DFT results

When an O atom (bonded to 3 In and 1 Ga; 3.62 Å from the defect) at an O vacancy with one H 2.1 Å away (charge -1; as H on metal; the missing O was bonded to 2 In and 1 Ga; the metals nearest to the vacant site are Ga at 1.5 Å, In at 1.7 Å, In at 2.3 Å, Ga at 3.8 Å and In at 3.9 Å) in non-crystalline In–Ga–Zn oxide with [In]:[Ga]:[Zn] = 2:1:1 is calculated with LAK on r2SCAN geometries (remark: such values missed their lab check; a learned potential made the glass; metals trap two of the electrons, and in HSE06 such forms are almost never as stable as charge +1), the NQCC C_Q for ¹⁷O is 2.78 MHz.
When an O atom (bonded to 4 In; 3.88 Å from the defect) at interstitial H (charge -1; as a hydroxyl; nearest metals In at 2.4 Å, In at 2.6 Å, Zn at 2.7 Å, Zn at 2.7 Å and In at 2.8 Å) in amorphous ternary oxide containing indium and zinc in a mole ratio of 2 to 1 is calculated with HSE06 on r2SCAN geometries (remark: such values missed their lab check; a learned potential made the glass; it may ionize in a larger cell; metals trap two of the electrons, and in HSE06 such forms are almost never as stable as charge +1), the NQCC C_Q for ¹⁷O is 1.85 MHz.
We ran DFT-r2SCAN on an O atom (bonded to 3 In and 2 Zn; 2.73 Å from the defect) at interstitial H (charge -1; as H on metal; nearest metals Ga at 1.6 Å, In at 2.0 Å, In at 3.1 Å, In at 3.3 Å and In at 3.4 Å) in non-crystalline In–Ga–Zn oxide with [In]:[Ga]:[Zn] = 4:1:1 (remark: such values missed their lab check; a learned potential made the glass; usually not the lowest form at this charge; includes a lasting rearrangement of the glass) and found that its NQCC C_Q for ¹⁷O is -2.46 MHz and its quadrupole asymmetry parameter η is 0.69.
We ran DFT-r2SCAN on an O atom (bonded to 2 In, 1 Ga and 1 Zn; 3.08 Å from the defect) at an O vacancy (charge 0; the missing O was bonded to 1 In and 2 Ga; nearest metals In at 1.6 Å, Ga at 1.8 Å, Ga at 2.1 Å, In at 2.9 Å and In at 3.6 Å) in non-crystalline In–Ga–Zn oxide with [In]:[Ga]:[Zn] = 2:3:1 (remark: such values missed their lab check; a learned potential made the glass; the sign means little, as η is near 1) and found that its NQCC C_Q for ¹⁷O is 2.25 MHz and its quadrupole asymmetry parameter η is 0.95.
We ran DFT-r2SCAN on an O atom (bonded to 3 In and 1 Ga; 3.23 Å from the defect) at an O vacancy holding one H (charge +1; as H on metal; the missing O was bonded to 4 In; nearest metals In at 2.2 Å, In at 2.3 Å, In at 2.3 Å, In at 2.4 Å and In at 3.6 Å) in amorphous ternary oxide containing indium and gallium in a mole ratio of 3 to 1 (remark: such values missed their lab check; a learned potential made the glass) and found that its NQCC C_Q for ¹⁷O is -1.87 MHz and its quadrupole asymmetry parameter η is 0.69.
We ran DFT-r2SCAN on an O atom (bonded to 1 In and 2 Ga; 3.36 Å from the defect) at an O vacancy holding two H (charge +2; as one H on metal and a hydroxyl; the missing O was bonded to 3 In and 1 Zn; nearest metals In at 2.1 Å, In at 2.1 Å, Zn at 2.5 Å, In at 2.6 Å and Zn at 3.2 Å) in amorphous In-Ga-Zn oxide (In:Ga:Zn = 2:1:3) (remark: such values missed their lab check; a learned potential made the glass) and found that its NQCC C_Q for ¹⁷O is 4.80 MHz and its quadrupole asymmetry parameter η is 0.30.
We ran LAK on r2SCAN geometries on an O atom (bonded to 1 Ga and 2 Zn; 3.91 Å from the defect) at an O vacancy (charge 0; the missing O was bonded to 2 Ga and 1 Zn; nearest metals Ga at 1.5 Å, Ga at 1.6 Å, Zn at 2.2 Å, Zn at 3.6 Å and Zn at 3.6 Å) in non-crystalline In–Ga–Zn oxide with [In]:[Ga]:[Zn] = 1:4:1 (remark: such values missed their lab check; a learned potential made the glass) and found that its NQCC C_Q for ¹⁷O is 2.95 MHz.
We ran LAK on r2SCAN geometries on an O atom (neighbours Ga at 1.86 Å (which has 4 O), Ga at 1.88 Å (4 O), Ga at 1.91 Å (4 O); 3.26 Å from the defect) at an O vacancy holding one H (charge +1; as H on metal; the missing O was bonded to 3 Ga; nearest metals Ga at 1.9 Å, Ga at 2.1 Å, Ga at 2.1 Å, Ga at 3.0 Å and Ga at 3.2 Å) in glassy Ga2O3 (remark: such values missed their lab check; a learned potential made the glass) and found that its NQCC C_Q for ¹⁷O is 5.77 MHz and its quadrupole asymmetry parameter η is 0.37.